Simulation summary

## ytterbium nickel borocarbide in I4/mmm
r2SCAN results
G: 85.9 GPa
modulus of elasticity: 223 GPa
negative ratio of transverse to axial strain: 0.30
calculated density: 8.50 g cm⁻³
bulk modulus of elasticity: 184 GPa
universal elastic anisotropy index: 0.43